DFT results

We ran r2SCAN ΔSCF on r2SCAN+rVV10 geometries on an N atom (in a molecule with no bond to the surface; bonded to 2 H and C; accepting an H bond from O, donating an H bond to O) of intact adsorbed BuNH2 on am-SiO2 with a surface OH concentration of 4.1 per nm² (coverage 0.69 per nm²) (remark: not checked against measurements; one small patch, and a learned potential made the glass; the surface is metastable, as it has a lower form) and found that its core-level N 1s binding-energy shift (relative to N bonded to 2 H and C in gaseous BuNH2) is 0.40 eV, its initial-state part of the N 1s shift (relative to N bonded to 2 H and C in gaseous BuNH2) is 1.48 eV and its final-state (screening) part of the N 1s shift (relative to N bonded to 2 H and C in gaseous BuNH2) is -1.08 eV.